1. monoclinic intermetallic ZrZn11Al (C2/m): DFT (r2SCAN) bulk modulus 105 GPa
2. triclinic Zn6VO4(PO4)3 (P1): DFT (r2SCAN) bulk modulus 35 GPa
3. monoclinic FeNbO4 (P2/c): r2SCAN+U bulk modulus 202 GPa
4. orthorhombic Bi(SeO3)Cl (P212121): DFT (r2SCAN) bulk modulus 24 GPa
5. Gd2Co7-type Pr2Ni7: DFT (r2SCAN) bulk modulus 136 GPa
6. monoclinic vanadium molybdenum oxide VMoO2 (Pc): r2SCAN+U bulk modulus 153 GPa
7. cubic yttrium rhodium carbide Y2Rh6C (Fm-3m): DFT (r2SCAN) bulk modulus 192 GPa
8. monoclinic yttrium platinum silicide Y3Pt2Si4 (C2/m): DFT (r2SCAN) bulk modulus 117 GPa
9. MgTa3B8 (P6/mmm): DFT (r2SCAN) bulk modulus 250 GPa
10. orthorhombic intermetallic SrPtCuAl5 (Imm2): DFT (r2SCAN) bulk modulus 88 GPa
11. rhombohedral TbBr (terbium monobromide) (R-3m): r2SCAN+rVV10 bulk modulus 29 GPa
12. hexagonal hafnium chromium phosphide HfCrP (P-62m): DFT (r2SCAN) bulk modulus 166 GPa
13. tetragonal lanthanum palladium silver germanide La2Pd3AgGe4 (P-4m2): DFT (r2SCAN) bulk modulus 110 GPa
14. tetragonal intermetallic Sr2MgZn3Ga4 (P-4m2): DFT (r2SCAN) bulk modulus 55 GPa
15. triclinic NaTbP2S6 (P-1): DFT (r2SCAN) bulk modulus 29 GPa
16. monoclinic calcium yttrium tantalum oxide Ca2YTaO6 (Pc): DFT (r2SCAN) bulk modulus 130 GPa